{"compound": "RhZrTa₄", "space_group": "#123", "method": "HISS", "calculated band gap [eV]": 0.00}
{"compound": "Ge₃Si₆C", "space_group": "#160", "method": "BEEF-vdW", "calculated band gap [eV]": 0.00}
{"compound": "GaPt₂Hf", "space_group": "#194", "system": "-0.75% biaxial strain in the (11-20) plane", "method": "HSE06 hybrid DFT", "calculated band gap [eV]": 0.00}
{"compound": "YCd2SbO6", "space_group": "R3", "method": "AM05", "calculated band gap [eV]": 1.84}